α-quartz SiO2, Ge–O defect pair (Ge_{Si}–O_{i}), charge -1, spin 1/2, about C1 symmetry, nucleus: O with 1 Si at 1.70 Å and 1 Ge at 1.91 Å, part of the defect and with the most spin; HSE06; ¹⁷O A-tensor eigenvalue of smallest magnitude: 81.4 MHz; ¹⁷O principal hyperfine coupling constant (middle by magnitude): 82.6 MHz; oxygen-17 hyperfine interaction tensor eigenvalue farthest from zero: -194 MHz; core spin-polarisation contribution to A_iso(¹⁷O): 79.2 MHz
BHF2* → BHF* + F* on Mo(110); RPBE//rev-vdW-DF2; forward activation barrier from the adsorbed reactant: 0.30 eV; Ea,app (from the gas-phase reactant): -0.22 eV
Si(100)-(2×1):F with one F per dimer atom, etch step (*Si)CF3 + HF(g) → *SiF + CHF3(g) (HF breaking the last C-Si back bond; once the site has reacted with 2 F2; C in place of the reacting Si atom), 1.18 nm² surface cell; HSE06-D3(BJ)//r²SCAN+rVV10 (remark: not checked against measurements; may include the relief of strain in an etched pit); E_rxn (non-interacting products minus non-interacting reactants): -1.51 eV; reaction energy ΔEr (free reactants to adsorbed products, desorption excluded): -1.73 eV; desorption energy E_des of the volatile product: 0.22 eV
AlN with an amorphous structure, reaction Al-N + H2O → Al-OH + H-N of one molecule with one Al-N bond, a single typical 1.87 Å bond between the attacked Al (bound to 4 N) and the leaving N (bound to 3 Al, angles to the bond 110° and 114°); r²SCAN on r²SCAN+rVV10 geometries (remark: the same calculation in r2SCAN+rVV10 missed its lab check on reaction energies; a learned potential made the glass; other bonds change too; the search is unsure in glasses with a metal; the molecule falls apart with no barrier; the attacked bond doesn't fully break); energy of reaction from the separated gas molecule and glass, negative when energetically favored: 0.14 eV
amorphous Al2O3 film surface with an areal OH density of 7.2/nm², reaction O-H* + MoO2Br2 → O-MoO2Br* + HBr at a full inhibitor layer of acetic acid (bound by AcOH + OH* → C2H3O2* + H2O; 5.4 per nm²), less one molecule per cell,, in-plane cell area 1.11 nm², pressure of the gas 10 Pa; transition-state theory on r²SCAN+rVV10 (remark: not checked against measurements; one patch of a glass that a learned potential made; the reference layer relaxed to a lower form; the slab has a lower form; with estimated vibrations); log10 of the attempt frequency for reaction from the adsorbed state in s⁻¹ at 400 °C: 13.2
Be–Sc pair (neutral atoms, isolated), zero of energy at infinitely separated atoms, lowest electronic state obtained; scalar-relativistic PBE0 (remark: not checked against measurements); interaction energy at a separation of 0.07 Å: 10723.1 eV; interaction energy at a separation of 0.1 Å: 6350.9 eV; interaction energy at a separation of 0.125 Å: 4478.3 eV; interaction energy at a separation of 0.15 Å: 3325.4 eV; interaction energy at a separation of 0.2 Å: 2010.8 eV; interaction energy at a separation of 0.25 Å: 1294.1 eV
amorphous In-Ga-Zn oxide (In:Ga:Zn = 2:1:2), O atom (neighbours Ga at 1.87 Å (which has 4 O), Ga at 1.88 Å (4 O), Zn at 2.16 Å (5 O); 1.51 Å from the defect) at an O vacancy (charge +2; the missing O was bonded to 2 In, 1 Ga and 1 Zn; nearest metals Zn at 1.9 Å, Ga at 2.0 Å, In at 2.4 Å, In at 2.6 Å and Ga at 3.3 Å); r²SCAN with half a core hole (remark: such values missed their lab check; a learned potential made the glass); E_onset(with defect) − E_onset(without defect) for the same atom's O K-edge absorption: -0.49 eV; O K-edge absorption centroid shift relative to the same atom without the defect: -0.76 eV
gallium nitride GaN, Ga self-interstitial (Ga_{i}), total magnetization (μB): 1 for q = +2, 0 for q = +1; HSE06 (remark: such energies were too low in their lab check); vertical emission energy for recombination of a conduction band electron with the defect in charge state +2: 0.25 eV; vertical optical ionization energy, electron to the conduction band, initial charge state +1: 2.17 eV; classical (Franck-Condon) emission energy for radiative hole capture at charge +1: 1.04 eV; E_abs for hole photoemission to the valence band from q = +2 (vertical): 2.96 eV
Mg3TiNi2 intermetallic (space group Fd-3m, No. 227), r2SCAN-optimized geometry; r2SCAN; ρλ at constant λ: 22.6 ×10⁻¹⁶ Ω m²
a free-standing (001) film of 6 cation layers cut from polar orthorhombic (Pca21) ZrO2, polar axis c, 1×2 cell, with 2 × (OH⁻ added on the positive face and H⁺ added on the negative face), doped with 1 Ge for Zr per 53 Å² cell, dopants in the outermost cation layer at the polarization's positive face; one-shot HSE06 on r²SCAN+rVV10 orbitals and geometries (remark: not checked against measurements; sensitive to the arrangement of H; the k-mesh can miss a band edge); ionization energy at the positive polar face: 7.50 eV; ionization energy of the negative polar surface: 6.68 eV; depth of the conduction band minimum below the vacuum level of the positive polar face: 2.20 eV; electron affinity of the negative polar surface: 1.38 eV; calculated VBM–CBM gap (counting any surface states): 5.30 eV
alpha-BeO, Zn atom occupying a Be lattice site (ZnBe), at the chemical-potential limit giving the lowest formation energy, Δμ(Zn) = 0 eV, Δμ(Be) = -2.67 eV (elemental references); r²SCAN with HSE06 band edges + a polaron self-interaction correction (remark: not converged with the cell's size; not checked against measurements); defect formation energy ΔHD,q (q = +1, EF = EV): 0.20 eV
FeAl6 intermetallic (space group Cmcm, No. 63), r2SCAN-optimized geometry with lattice parameters b < a < c; LAK; average carrier speed at the Fermi level: 5.00 ×10⁵ m/s
the gas-phase reaction Ru(C2H5)Cp(CO)2 + Si(OH)4 → Ru(OSi(OH)3)(C2H5)(CO)2 + CpH, second reactant: a molecular model of a silanol, in a model with no Si-H; surface modeled: silica; PW6B95-D3(BJ)//ωB97X-D3(BJ) (ωB97X-V for some structures) (remark: not checked against measurements; the new group bends back onto the metal, which a surface may not allow); ΔHr(T = 298 K): 126.9 kJ mol⁻¹
amorphous CoSi, melt-quenched; r²SCAN on PBEsol geometries (remark: a learned potential made the glass); approximate fractional Co character of the projected DOS at εF: 94 %; approximate fractional Si character of the projected DOS at εF: 6 %
the gas-phase oxygen transfer RuO4 + CO → RuO3 + CO2; r²SCAN-D4//ωB97X-D3(BJ) (remark: the same calculation in ωB97M-V missed its lab check on transition metals' reaction enthalpies); ΔHr(T = 298 K): -123.4 kJ mol⁻¹
Mo(110)/a-Al2O3/Mo(110) stack with 6.2 extra O atoms per nm², Mo atom (bonded to 2 O at 2.06 to 2.23 Å and 7 Mo at 2.60 to 3.25 Å; 2.9 Å from the defect's centre; in the electrode's outer plane) at a Mo vacancy (0.3 Å outside the electrode's outer plane) in a stack; r²SCAN ΔSCF (remark: atoms' shifts narrowly missed their lab check; one small model of the interface; the stack has a lower, rebuilt form); Mo 3d chemical shift relative to the same atom in the absence of the defect: -0.13 eV
hydroxylated m-ZrO2(-111) at a bridging OH coverage of 4.5 nm⁻², Si atom (in C3H9Si; bonded to 3 C, and to O of the surface) of the adsorbed product of the step O-H* + SiMe3(NMe2) → O-SiMe3* + HNMe2, coverage = 0.75/nm2; PBEsol ΔSCF on r²SCAN+rVV10 geometries (remark: not checked against measurements; the product may have lower forms); Si 2p3/2 core-electron binding energy shift (ΔCEBE) from Si attached to N and 3 C in an isolated Me3SiNMe2 molecule: -0.46 eV
gaseous WF6(AsH3); PBE0-D3(BJ); molecular dipole: 0.24 D; energy of the highest occupied molecular orbital: -7.92 eV; calculated HOMO–LUMO gap: 3.41 eV; zero-point energy (ZPE): 96.9 kJ mol⁻¹; entropy at 298 K and standard pressure: 509 J/(mol K); harmonic vibrational frequency of the most intense IR band: 715 1/cm
beta-Si3N4 (space group P63/m), interstitial O, charge +1, spin 1/2, about C1 symmetry, nucleus: N with 3 Si at 1.75 Å, 2.72 Å from the atom with the most spin; PBEsol on HSE06 geometries; isotropic ¹⁴N hfcc: 5.76 MHz; b(¹⁴N) in A∥ = a + 2b: 4.45 MHz; e²Qq/h (¹⁴N): -1.53 MHz; atomic spin population (Voronoi partitioning): 0.083 electrons
Σ19 (331)[1-10] symmetric tilt grain boundary in diamond-cubic C; r2SCAN (remark: from thin grains and few k-points, so it can be tenths of an eV off); topmost occupied level with respect to the bulk VBM: -0.14 eV; lowest empty level relative to the bulk CBM: -0.47 eV
gaseous Mo(NtBu)2Cl2, name: bis(tert-butylimido)dichloromolybdenum; ωB97M-V//ωB97X-D3(BJ); energy change on structural relaxation of the cation after vertical ionization: -0.63 eV; negative-ion energy change on relaxing from the neutral's geometry: -0.65 eV
interstitial O2 molecule in a-InZnO with In:Zn = 1:2, at a site beside a void where it rests at charge -1 as a superoxide ion, with O bonded to Zn at 2.08 Å, Zn at 2.15 Å, Zn at 2.49 Å, and O bonded to In at 2.22 Å, In at 2.47 Å, Fermi level at the conduction band minimum, against O2 gas; HSE06 (remark: a learned potential made the glass; not checked against measurements, and a related check on crystals missed; without dispersion; one site in one model; includes a lasting rearrangement of the glass); defect formation energy E^f[X^q] for q = -1: 0.88 eV
aqueous cleavage of the Sn-O bond of Sn(OH)3-OGa(OH)2(H2O) (a cluster model of an oxide of In, Ga, Zn or Sn, such as IGZO or ITO) by F⁻, microsolvated by 3 extra waters, 1 mol/L etchant, metal binds the entering ligand first; PBE0-D3(BJ)/SMD//B3LYP-D4 (remark: this method missed its lab check; the metal has fewer neighbors than in many solids, so may react far more easily than its film; the metal may hold too few waters; ωB97M-V's barriers on metals are below measured ones; forms with a further bridge, which can be much lower, were left out); activation free energy at 25 °C (largest rise from the reactants or any earlier minimum): 43.2 kJ mol⁻¹; log10 of the reaction rate per bond in 1/s from the Eyring equation at 25 °C with 1 M etchant: 5.2
Al3Sc intermetallic (space group Pm-3m, No. 221), Mg atom occupying a Sc lattice site (MgSc); r2SCAN; q_Bader(Mg): 1.59 e; μ(Mg): 0.0 Bohr magnetons; Ω_rel: 1.2 Å^3; nearest Mg–Al separation: 2.88 Å
GeSi3 (space group P-4m2), Pb on Ge's site, an ordered alloy; r²SCAN with HSE06 band edges (remark: this method missed its lab check); single stable charge state of the dopant: 0.00 e
rutile polymorph of TiO2, (110) film clamped to the lattice of SnO2, space group Ima2; PBEsol (remark: not checked against measurements); strain energy relative to the unstrained cell: 284.5 meV per formula unit; mean of the two in-plane principal stresses (tension taken as positive): 17.0 GPa; in-plane lattice-mismatch strain via basal parameter a (negative if compressive): 3.83 %; in-plane film strain due to the mismatch in c (positive if tensile): 9.26 %
aqueous-phase reaction between H3PO4 and GeCl(OH)3 giving P(O)(OH)2(OGe(OH)3) and HCl, undissociated solutes at 1 mol L⁻¹ in pure water, no explicit solvent molecules; DLPNO-CCSD(T)/CBS//B3LYP-D4 plus ωB97M-V/SMD solvation (remark: checked against only a few measurements); free energy of reaction ΔGr (T = 25 °C): 31.2 kJ mol⁻¹
bare Ru(0001), reacted RuO4 (split into O2Ru (on Ru) and 2 × O (on Ru)), coverage 0.99 per nm²; r²SCAN on r²SCAN+rVV10 geometries (remark: other products may be lower); work function of the adsorbate-covered surface: 5.55 eV
4H-SiC (space group P6_3mc, No. 186), Fe atom occupying a Si lattice site (FeSi), 4H polytype, hexagonal silicon site, q = -1, 5 unpaired spins, without phonon-carrier scattering, defect density 1e20 cm⁻³, orientation-averaged; r²SCAN + T-matrix and Boltzmann transport (remark: this method missed its lab check on dopants that give free carriers; the defect's scattering is probably a little low; leaves out scattering by the defect's spin or reorientation); κph at T = 200 K: 417 W/m-K; κph at T = 400 K: 161 W/m-K; κph at T = 600 K: 106 W/m-K
HCO* → CH* + O* on Cu(111); RPBE//rev-vdW-DF2; forward activation barrier from the adsorbed reactant: 1.73 eV
(20-25) twin boundary of WC (WC structure); r2SCAN (remark: not checked against measurements; a lower structure may exist); work of decohesion to relaxed, pristine free surfaces: 6.85 J/m2
tantalum nitride TaN (space group P-6m2, No. 187), WC-type, (10-11)[-12-10] shear, other stress components relaxed; r2SCAN (remark: not checked against measurements); γ_eng at τ_peak: 17.5 %